1. VNbSi4 (C2/m): SevenNet-0 (machine-learned potential) wavenumber of the lowest-lying optical phonon at the Brillouin zone centre (negative if imaginary) 133.8 1/cm
2. In2GaP3 (Imm2), +2.25% shear strain between [010] and [001]: MACE-MPA-0 (machine-learned potential) wavenumber of the lowest-lying optical phonon at the Brillouin zone centre (negative if imaginary) 73.90 1/cm
3. CaAl2S4 (Fd-3m): PET-OMat-S (machine-learned potential) wavenumber of the lowest-lying optical phonon at the Brillouin zone centre (negative if imaginary) 122.0 1/cm
4. WMo2Si6 (C222), -2% uniaxial strain along [100]: PET-MAD-S 1.6 (machine-learned potential) wavenumber of the lowest-lying optical phonon at the Brillouin zone centre (negative if imaginary) 176.8 1/cm
5. Mg3ZnO4 (Pm-3m): SevenNet-0 (machine-learned potential) wavenumber of the lowest-lying optical phonon at the Brillouin zone centre (negative if imaginary) 165.9 1/cm
6. ordered HgS0.5Se0.5 (P3m1), (0001)-plane biaxial strain: +2.4%, cell clamped out of plane: MACE-MPA-0 (machine-learned potential) wavenumber of the lowest-lying optical phonon at the Brillouin zone centre (negative if imaginary) 25.55 1/cm
7. Ni6AlSn2 (P-62m): PBE wavenumber of the lowest-lying optical phonon at the Brillouin zone centre (negative if imaginary) 67.88 1/cm
8. luzonite-type Al0.25Ga0.75As: PBEsol wavenumber of the lowest-lying optical phonon at the Brillouin zone centre (negative if imaginary) 71.60 1/cm
9. In4GaSb3N2 (Imm2): PET-MAD-S 1.6 (machine-learned potential) wavenumber of the lowest-lying optical phonon at the Brillouin zone centre (negative if imaginary) 38.30 1/cm
10. Hf2LaNaO6 (Amm2): SevenNet-0 (machine-learned potential) wavenumber of the lowest-lying optical phonon at the Brillouin zone centre (negative if imaginary) -37.29 1/cm
11. Al2GaInN4 (Pm): r²SCAN wavenumber of the lowest-lying optical phonon at the Brillouin zone centre (negative if imaginary) 120.5 1/cm, mean high-frequency relative permittivity 5.144, direction-averaged n(0) 2.268
12. TiWRuCu (P4mm): PET-OMat-S (machine-learned potential) wavenumber of the lowest-lying optical phonon at the Brillouin zone centre (negative if imaginary) 128.8 1/cm
13. InGaN2 (P3m1): PBEsol wavenumber of the lowest-lying optical phonon at the Brillouin zone centre (negative if imaginary) 105.0 1/cm
14. MgGeN2 (R3m), -2% biaxial strain in the (0001) plane: PBE wavenumber of the lowest-lying optical phonon at the Brillouin zone centre (negative if imaginary) 148.0 1/cm
15. Zr2CN (P4/mmm), fixed Ti2CN cell: PET-OMat-S (machine-learned potential) wavenumber of the lowest-lying optical phonon at the Brillouin zone centre (negative if imaginary) 256.7 1/cm
16. MnKCsH6 (F-43m): PBEsol (remark: doubtful) wavenumber of the lowest-lying optical phonon at the Brillouin zone centre (negative if imaginary) -82.62 1/cm
17. ordered AlP0.5As0.5 (P3m1), +3% equibiaxial strain in (0001): PBEsol wavenumber of the lowest-lying optical phonon at the Brillouin zone centre (negative if imaginary) 84.98 1/cm
18. ordered AlSe0.5S0.5, 2D slab, fixed Ga2SeS cell: PBEsol wavenumber of the lowest-lying optical phonon at the Brillouin zone centre (negative if imaginary) 70.47 1/cm
19. HgS (P63mc), +1.5% equibiaxial strain in (0001): PET-MAD-S 1.6 (machine-learned potential) wavenumber of the lowest-lying optical phonon at the Brillouin zone centre (negative if imaginary) 18.81 1/cm
20. Ba6LiNaN2 (P-6m2): RPBE wavenumber of the lowest-lying optical phonon at the Brillouin zone centre (negative if imaginary) 21.23 1/cm
21. TiZrBa2O6 (P4/mmm): rigid-ion Morse (force field) wavenumber of the lowest-lying optical phonon at the Brillouin zone centre (negative if imaginary) 104.3 1/cm
22. ZnHgSeTe (P3m1): Stillinger-Weber (force field) wavenumber of the lowest-lying optical phonon at the Brillouin zone centre (negative if imaginary) 57.66 1/cm
23. Cd4Se3Te (P3m1): PET-OMat-S+D3(BJ) (machine-learned potential) wavenumber of the lowest-lying optical phonon at the Brillouin zone centre (negative if imaginary) 20.85 1/cm
24. Cd4SSeTe2 (Pm), +1.5% equibiaxial strain in (001): PBEsol wavenumber of the lowest-lying optical phonon at the Brillouin zone centre (negative if imaginary) 26.74 1/cm